TbInS2 (R-3m) was studied in PBEsol, where its net magnetic moment equals 1.50 μB per atom.

BaSm<sub>2</sub>Se<sub>3</sub> (P-3m1, no. 164) was studied in PBEsol+SOC, where its net magnetic moment equals 1.95 μB per atom.

Within HSE06, Zr<sub>6</sub>FeZn<sub>5</sub> (Immm, no. 71) is found to have a net magnetic moment of 0.02 μB per atom.

ZnCrF6 (R-3) was studied in r2SCAN+rVV10, where its net magnetic moment equals 0.25 μB per atom.

HfTaV2O6 (R3) (on the lattice of TiTaV2O6) was studied in WC, where its net magnetic moment equals 0.44 μB per atom.

Within PBEsol, FeSn<sub>2</sub> (I4/mcm, no. 140) (-0.8% biaxial strain in the (001) plane) is found to have a net magnetic moment of 0.45 μB per atom.

SbNiF<sub>6</sub> (R-3, no. 148) was studied in TM, where its net magnetic moment equals 0.15 μB per atom.

UAu<sub>2</sub>Sn (R-3m, no. 166) was studied in v2-sregTM, where its net magnetic moment equals 0.00 μB per atom.

Ba2IrCuO6 (I4/m) (+2% biaxial strain in the (100) plane) was studied in PBEsol (remark: doubtful: a missing or small moment may come from starting with too little spin, or none), where its net magnetic moment equals 0.00 μB per atom.

Y3FeIn5 (P-62m) was studied in LDA (remark: not the ground state), where its net magnetic moment equals 0.15 μB per atom.

TiAg (Pm-3m, no. 221) was studied in EV93 (remark: doubtful), where its net magnetic moment equals 0.56 μB per atom.

Within r2SCAN, CoAg<sub>2</sub>Cu<sub>2</sub> (I4/mmm, no. 139) (+2% biaxial strain in the (001) plane, other dimensions held) is found to have a net magnetic moment of 0.36 μB per atom.

Within PBEsol, MnCoBi<sub>3</sub> (Cmmm, no. 65) (+5.4% shear strain between [001] and [010]) is found to have a net magnetic moment of 0.77 μB per atom.

Hf<sub>2</sub>Ti<sub>2</sub>Mn<sub>3</sub>Ir (Pmmm, no. 47) (+1.6% biaxial strain in the (100) plane, other dimensions held) was studied in r2SCAN (remark: doubtful), where its net magnetic moment equals 0.19 μB per atom.

Mn<sub>3</sub>Sn (P6<sub>3</sub>/mmc, no. 194) was studied in LDA, where its net magnetic moment equals 1.04 μB per atom.

Within rev-vdW-DF2, MnI3 (P63/mcm) is found to have a net magnetic moment of 1.00 μB per atom.

Within r2SCAN+rVV10, VPtSe4 (C2/m, monoclinic) is found to have a net magnetic moment of 0.21 μB per atom.

CuTaVO6 (P-1) (P-1 order with 33% unlike pairs) was studied in HSE06 (remark: not the ground state), where its net magnetic moment equals 0.11 μB per atom.

Within HSE06, H4FeO2Br2 (C2/m) (spins parallel) is found to have a net magnetic moment of 0.44 μB per atom.

Within optPBE-vdW, Mn<sub>4</sub>GaAlN<sub>2</sub> (P-6m2, no. 187) (on the lattice of Ti4GaAlN2) is found to have a net magnetic moment of 1.30 μB per atom.

Mg<sub>4</sub>MnCd<sub>3</sub>S<sub>4</sub>Te<sub>4</sub> (Cm, no. 8) (+4.5% uniaxial strain along [010], other dimensions held) was studied in TASK, where its net magnetic moment equals 0.31 μB per atom.

Within HSE06, Co<sub>3</sub>CuAl<sub>4</sub> (P3m1, no. 156) (on the lattice of Co3CuIn4) (remark: doubtful: a control may not isolate what it is meant to, or may not be quite as described) is found to have a net magnetic moment of 0.76 μB per atom.

Ti<sub>2</sub>CoN<sub>2</sub> (I4/mmm, no. 139) was studied in PBEsol (remark: doubtful), where its net magnetic moment equals 0.12 μB per atom.

Within AM05, FePt4Zn (P4/mmm) is found to have a net magnetic moment of 0.60 μB per atom.

Within LDA, Ir<sub>3</sub>PtNi<sub>2</sub> (P3m1, no. 156) is found to have a net magnetic moment of 0.21 μB per atom.

Within rev-vdW-DF2, Ir5Co (C2/m) (spins 120° spiral) is found to have a net magnetic moment of 0.00 μB per atom.

Zn<sub>7</sub>CuO<sub>8</sub> (P4/mmm, no. 123) (+2% biaxial strain in the (110) plane, other dimensions held) was studied in HSE06, where its net magnetic moment equals 0.06 μB per atom.

Within r2SCAN, Cr2ZrTi2CP4 (Imm2) is found to have a net magnetic moment of 0.60 μB per atom.

V2ReS4Se2 (P3m1, trigonal) was studied in v2-sregTM, where its net magnetic moment equals 0.23 μB per atom.

MnFe<sub>4</sub>Co<sub>4</sub>Ni (P4mm, no. 99) (+3% uniaxial strain along [110]) was studied in vdW-DF2, where its net magnetic moment equals 1.56 μB per atom.

Within PBEsol, MnPt<sub>5</sub>Sb (P4/mmm, no. 123) is found to have a net magnetic moment of 0.63 μB per atom.

Within TM, CeFe2Ga3 (P6/mmm, hexagonal) (remark: doubtful) is found to have a net magnetic moment of 0.00 μB per atom.